Computed values

DFT-PBEsol predicts that C at the symmetric Σ9 (114)[1-10] tilt GB in Cu (fcc) (0.92 solute atoms per nm²) (remark: the same calculation in r2SCAN missed its lab check; a lower structure may exist) has a minimum segregation energy over all sites, relative to the most stable bulk Cu site (negative if bound) of -0.57 eV.